At the r2SCAN level, Fe2Al2As2O9 (Pbam, no. 55) shows a largest on-site spin moment of 4.130 Bohr magnetons.

According to r2SCAN, Ag6CuVF12 (R-3) has a largest on-site spin moment of 1.600 Bohr magnetons.